Simulation summary

## vacancy-ordered double perovskite Rb2TiCl6 (Fm-3m)
LAK results
theoretical minimum direct energy gap: 2.663 eV

## hafnium platinum selenide HfPtSe4 (P2/m)
SCAN results
theoretical minimum direct energy gap: 0.716 eV

## lutetium fluoride LuF3 (P-3m1)
HSE06@PBE results
theoretical minimum direct energy gap: 10.21 eV

## Zn2SeTe (R3m)
PBE0 results
theoretical minimum direct energy gap: 1.942 eV
experiment: ZnSe0.5Te0.5 (alloy, F-43m): band gap = 2.3 eV